Calculated properties

Ba1 Ca1 Ir2 O8 (C2)
functional: r2SCAN meta-GGA
remark: doubtful: the cell and its end members may not have kept one structure
formation energy referenced to the C2/c phases of BaIrO4 and CaIrO4: 23.89 meV/atom